DFT results

According to r²SCAN, an O atom (bonded to 2 Ga and 1 Zn; 3.43 Å from the defect) at an O vacancy (charge +2; the missing O was bonded to 1 Ga and 2 Zn; nearest metals Zn at 2.2 Å, Ga at 2.7 Å, Zn at 2.8 Å, Zn at 3.0 Å and Ga at 3.5 Å) in amorphous InGaZnO4 (cooled at 3 K/ps) (remark: not checked against measurements; a learned potential made the glass; includes a lasting rearrangement of the glass; without the cell's charged background, about 0.2 eV higher per unit of positive charge; with the core hole its sign may differ) has an initial-state oxygen 1s core-electron binding energy minus its mean value in the film without defects of 0.33 eV and an initial-state O 1s core-level binding energy shift relative to the same atom in the defect-free structure of 0.10 eV.

According to r²SCAN, an O atom (bonded to 1 In, 2 Ga and 1 Zn; 3.33 Å from the defect) at an O vacancy (charge +2; the missing O was bonded to 2 In and 1 Ga; nearest metals Ga at 2.0 Å, In at 2.4 Å, In at 2.4 Å, Zn at 3.1 Å and Ga at 3.3 Å) in amorphous In-Ga-Zn-O (In:Ga:Zn = 2:1:2) (remark: not checked against measurements; a learned potential made the glass; without the cell's charged background, about 0.2 eV higher per unit of positive charge; with the core hole its sign may differ) has an initial-state oxygen 1s core-electron binding energy minus its mean value in the film without defects of 1.20 eV and an initial-state O 1s core-level binding energy shift relative to the same atom in the defect-free structure of 0.36 eV.

According to r²SCAN, an O atom (bonded to 2 Ga and 1 Zn; 2.62 Å from the defect) at interstitial H (charge -1; as a hydroxyl; nearest metals Ga at 2.4 Å, Zn at 2.7 Å, Ga at 2.8 Å, Ga at 3.0 Å and Ga at 3.0 Å) in gallium zinc oxide (amorphous, 2 Ga per 1 Zn) (remark: not checked against measurements; a learned potential made the glass; metals trap two of the electrons; without the cell's charged background, about 0.2 eV higher per unit of positive charge; with the core hole its sign may differ) has an initial-state oxygen 1s core-electron binding energy minus its mean value in the film without defects of -0.14 eV and an initial-state O 1s core-level binding energy shift relative to the same atom in the defect-free structure of -0.26 eV.

According to r²SCAN, an O atom (bonded to 2 In and 2 Zn; 3.88 Å from the defect) at an O vacancy holding one H (charge -1; as H on metal; the missing O was bonded to 1 In and 3 Zn; nearest metals In at 1.7 Å, Zn at 1.9 Å, Zn at 2.0 Å, Zn at 2.2 Å and Zn at 3.1 Å) in indium zinc oxide (amorphous, 1 In per 3 Zn) (remark: not checked against measurements; a learned potential made the glass; it may ionize in a larger cell; metals trap two of the electrons, and in HSE06 such forms are almost never as stable as charge +1; without the cell's charged background, about 0.2 eV higher per unit of positive charge; with the core hole its sign may differ) has an initial-state oxygen 1s core-electron binding energy minus its mean value in the film without defects of -0.17 eV and an initial-state O 1s core-level binding energy shift relative to the same atom in the defect-free structure of -0.14 eV.

According to r²SCAN, an O atom (bonded to 2 Ga and 1 Zn; 2.86 Å from the defect) at an O vacancy (charge 0; the missing O was bonded to 3 Ga; nearest metals Ga at 1.5 Å, Ga at 1.6 Å, Ga at 2.1 Å, Ga at 3.6 Å and Ga at 3.7 Å) in gallium zinc oxide (amorphous, 5 Ga per 1 Zn) (remark: not checked against measurements; a learned potential made the glass; with the core hole its sign may differ) has an initial-state oxygen 1s core-electron binding energy minus its mean value in the film without defects of -0.27 eV and an initial-state O 1s core-level binding energy shift relative to the same atom in the defect-free structure of -0.02 eV.

At the r²SCAN level, an O atom (bonded to 2 Ga and 1 Zn; 3.16 Å from the defect) at interstitial H (charge -1; as H on metal; nearest metals Zn at 1.6 Å, Ga at 1.8 Å, Ga at 2.4 Å, Ga at 2.8 Å and Ga at 2.9 Å) in amorphous In-Ga-Zn oxide (In:Ga:Zn = 1:4:1) (remark: not checked against measurements; a learned potential made the glass; usually not the lowest form at this charge; includes a lasting rearrangement of the glass; without the cell's charged background, about 0.2 eV higher per unit of positive charge; with the core hole its sign may differ) shows an initial-state oxygen 1s core-electron binding energy minus its mean value in the film without defects of -0.27 eV and an initial-state O 1s core-level binding energy shift relative to the same atom in the defect-free structure of 0.61 eV.

At the r²SCAN level, an O atom (bonded to 2 In and 1 Ga; 3.77 Å from the defect) at an O vacancy holding two H (charge 0; as two H on metals; the missing O was bonded to 3 In and 1 Ga; nearest metals Ga at 2.1 Å, In at 2.2 Å, In at 2.2 Å, In at 2.3 Å and In at 3.6 Å) in indium gallium oxide (amorphous, 3 In per 1 Ga) (remark: not checked against measurements; a learned potential made the glass; with the core hole its sign may differ) shows an initial-state oxygen 1s core-electron binding energy minus its mean value in the film without defects of 0.19 eV and an initial-state O 1s core-level binding energy shift relative to the same atom in the defect-free structure of 0.07 eV.

According to r²SCAN, an O atom (bonded to 2 In and 1 Ga; 2.96 Å from the defect) at interstitial H (charge -1; as a hydroxyl; nearest metals Zn at 2.5 Å, Zn at 2.6 Å, Zn at 2.6 Å, Zn at 2.6 Å and In at 2.7 Å) in amorphous In-Ga-Zn-O (In:Ga:Zn = 1:1:2) (remark: not checked against measurements; a learned potential made the glass; it may ionize in a larger cell; metals trap two of the electrons, and in HSE06 such forms are almost never as stable as charge +1; includes a lasting rearrangement of the glass; without the cell's charged background, about 0.2 eV higher per unit of positive charge; with the core hole its sign may differ) has an initial-state oxygen 1s core-electron binding energy minus its mean value in the film without defects of 0.01 eV and an initial-state O 1s core-level binding energy shift relative to the same atom in the defect-free structure of 0.04 eV.

At the r²SCAN level, an O atom (neighbours Ga at 1.86 Å (which has 3 O), Ga at 1.91 Å (4 O), Zn at 1.98 Å (4 O); 2.84 Å from the defect) at an O vacancy holding one H (charge -1; as H on metal; the missing O was bonded to 1 Ga and 3 Zn; nearest metals Ga at 1.8 Å, Zn at 2.6 Å, Zn at 2.6 Å, Zn at 2.7 Å and Ga at 2.8 Å) in gallium zinc oxide (amorphous, 1 Ga per 1 Zn) (remark: not checked against measurements; a learned potential made the glass; metals trap two of the electrons; includes a lasting rearrangement of the glass; without the cell's charged background, about 0.2 eV higher per unit of positive charge; with the core hole its sign may differ) shows an initial-state oxygen 1s core-electron binding energy minus its mean value in the film without defects of 0.38 eV and an initial-state O 1s core-level binding energy shift relative to the same atom in the defect-free structure of 0.59 eV.

According to r²SCAN, an O atom (neighbours Ga at 1.88 Å (which has 3 O), Ga at 1.88 Å (4 O), Ga at 1.92 Å (4 O); 2.52 Å from the defect) at an O vacancy holding one H (charge -1; as H on metal; the missing O was bonded to 3 Ga; nearest metals Ga at 1.6 Å, Ga at 2.1 Å, Ga at 2.9 Å, In at 3.1 Å and In at 3.4 Å) in indium gallium oxide (amorphous, 1 In per 2 Ga) (remark: not checked against measurements; a learned potential made the glass; metals trap two of the electrons, and in HSE06 such forms are almost never as stable as charge +1; includes a lasting rearrangement of the glass; without the cell's charged background, about 0.2 eV higher per unit of positive charge; with the core hole its sign may differ) has an initial-state oxygen 1s core-electron binding energy minus its mean value in the film without defects of 0.61 eV and an initial-state O 1s core-level binding energy shift relative to the same atom in the defect-free structure of 0.84 eV.

According to r²SCAN, an O atom (bonded to 2 Ga and 1 Zn; 4.00 Å from the defect) at interstitial H (charge -1; as H on metal; nearest metals Zn at 1.6 Å, Ga at 1.7 Å, Ga at 3.1 Å, Zn at 3.2 Å and Zn at 3.4 Å) in gallium zinc oxide (amorphous, 1 Ga per 5 Zn) (remark: not checked against measurements; a learned potential made the glass; usually not the lowest form at this charge; without the cell's charged background, about 0.2 eV higher per unit of positive charge; with the core hole its sign may differ) has an initial-state oxygen 1s core-electron binding energy minus its mean value in the film without defects of 0.09 eV and an initial-state O 1s core-level binding energy shift relative to the same atom in the defect-free structure of 0.21 eV.

According to r²SCAN, an O atom (bonded to 2 In and 1 Ga; 2.96 Å from the defect) at interstitial H (charge +1; as a hydroxyl; nearest metals Zn at 2.4 Å, Ga at 2.5 Å, In at 2.6 Å, In at 2.8 Å and In at 2.9 Å) in amorphous In-Ga-Zn-O (In:Ga:Zn = 4:1:1) (remark: not checked against measurements; a learned potential made the glass; without the cell's charged background, about 0.2 eV higher per unit of positive charge; with the core hole its sign may differ) has an initial-state oxygen 1s core-electron binding energy minus its mean value in the film without defects of 0.56 eV and an initial-state O 1s core-level binding energy shift relative to the same atom in the defect-free structure of 0.21 eV.

According to r²SCAN, an O atom (bonded to 2 In and 2 Zn; 3.80 Å from the defect) at interstitial H (charge -1; as H on metal; nearest metals Zn at 1.6 Å, In at 2.0 Å, Zn at 2.4 Å, Zn at 2.6 Å and Zn at 3.2 Å) in amorphous In-Ga-Zn-O (In:Ga:Zn = 5:1:6) (remark: not checked against measurements; a learned potential made the glass; usually not the lowest form at this charge; includes a lasting rearrangement of the glass; without the cell's charged background, about 0.2 eV higher per unit of positive charge; with the core hole its sign may differ) has an initial-state oxygen 1s core-electron binding energy minus its mean value in the film without defects of -0.05 eV and an initial-state O 1s core-level binding energy shift relative to the same atom in the defect-free structure of 0.07 eV.

At the r²SCAN level, an O atom (bonded to 2 In and 1 Ga; 2.71 Å from the defect) at an O vacancy holding one H (charge -1; as H on metal; the missing O was bonded to 3 In and 1 Zn; nearest metals In at 2.0 Å, Zn at 2.2 Å, In at 2.3 Å, In at 2.3 Å and Ga at 3.0 Å) in amorphous In-Ga-Zn oxide (In:Ga:Zn = 3:1:1) (remark: not checked against measurements; a learned potential made the glass; it may ionize in a larger cell; metals trap two of the electrons, and in HSE06 such forms are almost never as stable as charge +1; includes a lasting rearrangement of the glass; without the cell's charged background, about 0.2 eV higher per unit of positive charge; with the core hole its sign may differ) shows an initial-state oxygen 1s core-electron binding energy minus its mean value in the film without defects of -0.06 eV and an initial-state O 1s core-level binding energy shift relative to the same atom in the defect-free structure of -0.03 eV.

At the r²SCAN level, an O atom (bonded to 2 Ga and 1 Zn; 1.86 Å from the defect) at interstitial H (charge +1; as a hydroxyl; nearest metals Zn at 2.4 Å, In at 2.5 Å, Zn at 2.5 Å, Ga at 2.6 Å and Zn at 2.7 Å) in amorphous In-Ga-Zn oxide (In:Ga:Zn = 3:2:1) (remark: not checked against measurements; a learned potential made the glass; without the cell's charged background, about 0.2 eV higher per unit of positive charge; with the core hole its sign may differ) shows an initial-state oxygen 1s core-electron binding energy minus its mean value in the film without defects of 0.49 eV and an initial-state O 1s core-level binding energy shift relative to the same atom in the defect-free structure of 0.36 eV.

At the r²SCAN level, an O atom (bonded to 3 In; 3.70 Å from the defect) at an O vacancy (charge +2; the missing O was bonded to 2 In and 2 Zn; nearest metals Zn at 2.1 Å, Zn at 2.3 Å, In at 2.4 Å, In at 2.4 Å and Zn at 2.8 Å) in indium zinc oxide (amorphous, 1 In per 2 Zn) (remark: not checked against measurements; a learned potential made the glass; includes a lasting rearrangement of the glass; without the cell's charged background, about 0.2 eV higher per unit of positive charge; with the core hole its sign may differ) shows an initial-state oxygen 1s core-electron binding energy minus its mean value in the film without defects of -0.40 eV and an initial-state O 1s core-level binding energy shift relative to the same atom in the defect-free structure of 0.08 eV.

According to r²SCAN, an O atom (bonded to 3 In; 2.85 Å from the defect) at interstitial H (charge -1; as a hydroxyl; nearest metals Ga at 2.5 Å, In at 2.7 Å, In at 2.8 Å, In at 3.0 Å and Ga at 3.0 Å) in amorphous In-Ga-Zn-O (In:Ga:Zn = 2:3:1) (remark: not checked against measurements; a learned potential made the glass; it may ionize in a larger cell; metals trap two of the electrons, and in HSE06 such forms are almost never as stable as charge +1; without the cell's charged background, about 0.2 eV higher per unit of positive charge; with the core hole its sign may differ) has an initial-state oxygen 1s core-electron binding energy minus its mean value in the film without defects of -0.37 eV and an initial-state O 1s core-level binding energy shift relative to the same atom in the defect-free structure of 0.07 eV.

At the r²SCAN level, an O atom (bonded to 2 In and 1 Ga; to 2 In and 2 Ga without the defect; 3.29 Å from the defect) at interstitial H (charge -1; as a hydroxyl; nearest metals Ga at 2.4 Å, In at 2.7 Å, In at 2.8 Å, Ga at 2.8 Å and In at 3.0 Å) in indium gallium oxide (amorphous, 2 In per 1 Ga) (remark: not checked against measurements; a learned potential made the glass; it may ionize in a larger cell; metals trap two of the electrons, and in HSE06 such forms are almost never as stable as charge +1; without the cell's charged background, about 0.2 eV higher per unit of positive charge; with the core hole its sign may differ) shows an initial-state oxygen 1s core-electron binding energy minus its mean value in the film without defects of -0.47 eV and an initial-state O 1s core-level binding energy shift relative to the same atom in the defect-free structure of -1.31 eV.

According to r²SCAN, an O atom (bonded to 2 In, 1 Ga and 1 Zn; 3.59 Å from the defect) at an O vacancy (charge 0; the missing O was bonded to 2 In and 1 Ga; nearest metals Ga at 1.5 Å, In at 1.6 Å, In at 2.3 Å, In at 3.2 Å and In at 3.5 Å) in amorphous In-Ga-Zn oxide (In:Ga:Zn = 10:1:1) (remark: not checked against measurements; a learned potential made the glass; with the core hole its sign may differ) has an initial-state oxygen 1s core-electron binding energy minus its mean value in the film without defects of 0.52 eV and an initial-state O 1s core-level binding energy shift relative to the same atom in the defect-free structure of -0.02 eV.

At the r²SCAN level, an O atom (bonded to 3 In and 1 Ga; to 2 In and 1 Ga without the defect; 3.01 Å from the defect) at interstitial H (charge -1; as a hydroxyl; nearest metals Ga at 2.6 Å, In at 2.7 Å, In at 2.9 Å, In at 2.9 Å and Ga at 2.9 Å) in amorphous In-Ga oxide (In:Ga = 1:1) (remark: not checked against measurements; a learned potential made the glass; metals trap two of the electrons, and in HSE06 such forms are almost never as stable as charge +1; without the cell's charged background, about 0.2 eV higher per unit of positive charge; with the core hole its sign may differ) shows an initial-state oxygen 1s core-electron binding energy minus its mean value in the film without defects of 0.37 eV and an initial-state O 1s core-level binding energy shift relative to the same atom in the defect-free structure of 0.18 eV.

At the r²SCAN level, an O atom (bonded to 3 In; 3.95 Å from the defect) at an O vacancy (charge +2; the missing O was bonded to 3 In; nearest metals In at 2.3 Å, In at 2.4 Å, In at 3.3 Å, In at 3.4 Å and In at 4.0 Å) in amorphous In2O3 (a-In2O3) (remark: not checked against measurements; a learned potential made the glass; includes a lasting rearrangement of the glass; without the cell's charged background, about 0.2 eV higher per unit of positive charge; with the core hole its sign may differ) shows an initial-state oxygen 1s core-electron binding energy minus its mean value in the film without defects of -0.31 eV and an initial-state O 1s core-level binding energy shift relative to the same atom in the defect-free structure of -0.06 eV.

At the r²SCAN level, an O atom (bonded to 3 In and 1 Zn; 3.04 Å from the defect) at an O vacancy holding one H (charge +1; as H on metal; the missing O was bonded to 3 In; nearest metals In at 2.0 Å, In at 2.0 Å, In at 2.2 Å, Zn at 3.3 Å and In at 3.6 Å) in indium zinc oxide (amorphous, 5 In per 1 Zn) (remark: not checked against measurements; a learned potential made the glass; without the cell's charged background, about 0.2 eV higher per unit of positive charge; with the core hole its sign may differ) shows an initial-state oxygen 1s core-electron binding energy minus its mean value in the film without defects of 0.46 eV and an initial-state O 1s core-level binding energy shift relative to the same atom in the defect-free structure of 0.17 eV.

According to r²SCAN, an O atom (bonded to 3 Ga; 2.54 Å from the defect) at an O vacancy (charge 0; the missing O was bonded to 4 Ga; nearest metals Ga at 2.0 Å, Ga at 2.1 Å, Ga at 2.3 Å, Ga at 2.3 Å and Ga at 3.1 Å) in amorphous Ga2O3 (a-Ga2O3) (remark: not checked against measurements; a learned potential made the glass; with the core hole its sign may differ) has an initial-state oxygen 1s core-electron binding energy minus its mean value in the film without defects of 0.04 eV and an initial-state O 1s core-level binding energy shift relative to the same atom in the defect-free structure of 0.45 eV.

At the r²SCAN level, an O atom (bonded to 3 In and 1 Zn; 3.80 Å from the defect) at an O vacancy with one H 3.6 Å away (charge -1; as H on metal; the missing O was bonded to 3 In and 1 Ga; the metals nearest to the vacant site are Zn at 1.5 Å, Ga at 1.6 Å, In at 2.5 Å, Zn at 2.8 Å and Zn at 3.5 Å) in amorphous In-Ga-Zn oxide (In:Ga:Zn = 3:1:2) (remark: not checked against measurements; a learned potential made the glass; it may ionize in a larger cell; metals trap two of the electrons, and in HSE06 such forms are almost never as stable as charge +1; without the cell's charged background, about 0.2 eV higher per unit of positive charge; with the core hole its sign may differ) shows an initial-state oxygen 1s core-electron binding energy minus its mean value in the film without defects of 0.08 eV and an initial-state O 1s core-level binding energy shift relative to the same atom in the defect-free structure of 0.11 eV.

At the r²SCAN level, an O atom (bonded to 2 In and 1 Zn; 2.75 Å from the defect) at interstitial H (charge -1; as H on metal; nearest metals Zn at 1.7 Å, In at 2.1 Å, In at 2.2 Å, In at 3.0 Å and In at 3.0 Å) in indium zinc oxide (amorphous, 2 In per 1 Zn) (remark: not checked against measurements; a learned potential made the glass; usually not the lowest form at this charge; without the cell's charged background, about 0.2 eV higher per unit of positive charge; with the core hole its sign may differ) shows an initial-state oxygen 1s core-electron binding energy minus its mean value in the film without defects of -0.30 eV and an initial-state O 1s core-level binding energy shift relative to the same atom in the defect-free structure of -0.13 eV.

According to r²SCAN, an O atom (bonded to 2 Ga and 2 Zn; 2.74 Å from the defect) at an O vacancy holding one H (charge +1; as H on metal; the missing O was bonded to 3 Ga; nearest metals Ga at 1.8 Å, Ga at 1.9 Å, Ga at 2.5 Å, Zn at 3.4 Å and Zn at 3.6 Å) in gallium zinc oxide (amorphous, 1 Ga per 2 Zn) (remark: not checked against measurements; a learned potential made the glass; includes a lasting rearrangement of the glass; without the cell's charged background, about 0.2 eV higher per unit of positive charge; with the core hole its sign may differ) has an initial-state oxygen 1s core-electron binding energy minus its mean value in the film without defects of 0.12 eV and an initial-state O 1s core-level binding energy shift relative to the same atom in the defect-free structure of -0.23 eV.

At the r²SCAN level, an O atom (bonded to 2 In and 2 Zn; 2.63 Å from the defect) at interstitial H (charge +1; as a hydroxyl; nearest metals Zn at 2.3 Å, Zn at 2.3 Å, Zn at 2.6 Å, Zn at 2.9 Å and In at 3.0 Å) in indium zinc oxide (amorphous, 1 In per 1 Zn) (remark: not checked against measurements; a learned potential made the glass; without the cell's charged background, about 0.2 eV higher per unit of positive charge; with the core hole its sign may differ) shows an initial-state oxygen 1s core-electron binding energy minus its mean value in the film without defects of 0.08 eV and an initial-state O 1s core-level binding energy shift relative to the same atom in the defect-free structure of -0.05 eV.

According to r²SCAN, an O atom (bonded to 2 In and 1 Ga; 2.86 Å from the defect) at an O vacancy with two H 2.2 and 4.7 Å away (charge +2; as one H on metal and a hydroxyl; the missing O was bonded to 2 In, 1 Ga and 1 Zn; the metals nearest to the vacant site are Zn at 2.0 Å, Ga at 2.1 Å, In at 2.5 Å, In at 2.9 Å and Ga at 3.2 Å) in amorphous In-Ga-Zn-O (In:Ga:Zn = 1:2:1) (remark: not checked against measurements; a learned potential made the glass; without the cell's charged background, about 0.2 eV higher per unit of positive charge; with the core hole its sign may differ) has an initial-state oxygen 1s core-electron binding energy minus its mean value in the film without defects of -0.45 eV and an initial-state O 1s core-level binding energy shift relative to the same atom in the defect-free structure of 0.10 eV.

According to r²SCAN, an O atom (bonded to 2 Ga and 2 Zn; 2.99 Å from the defect) at an O vacancy holding one H (charge -1; as H on metal; the missing O was bonded to 2 Ga and 2 Zn; nearest metals Zn at 1.8 Å, Zn at 2.2 Å, Ga at 2.7 Å, Ga at 3.1 Å and Ga at 3.4 Å) in amorphous In-Ga-Zn-O (In:Ga:Zn = 1:3:6) (remark: not checked against measurements; a learned potential made the glass; it may ionize in a larger cell; metals trap two of the electrons, and in HSE06 such forms are almost never as stable as charge +1; without the cell's charged background, about 0.2 eV higher per unit of positive charge; with the core hole its sign may differ) has an initial-state oxygen 1s core-electron binding energy minus its mean value in the film without defects of 0.73 eV and an initial-state O 1s core-level binding energy shift relative to the same atom in the defect-free structure of -0.10 eV.

At the r²SCAN level, an O atom (of a hydroxyl; neighbours Ga at 1.89 Å (which has 4 O), Ga at 1.90 Å (4 O); H at 1.018 Å; 1.02 Å from the defect) at interstitial H (charge +1; as a hydroxyl; nearest metals Ga at 2.3 Å, Ga at 2.5 Å, Ga at 2.6 Å, Ga at 3.0 Å and Ga at 3.2 Å) in indium gallium oxide (amorphous, 1 In per 5 Ga) (remark: not checked against measurements; a learned potential made the glass; without the cell's charged background, about 0.2 eV higher per unit of positive charge; with the core hole its sign may differ) shows an initial-state oxygen 1s core-electron binding energy minus its mean value in the film without defects of 0.77 eV and an initial-state O 1s core-level binding energy shift relative to the same atom in the defect-free structure of 2.06 eV.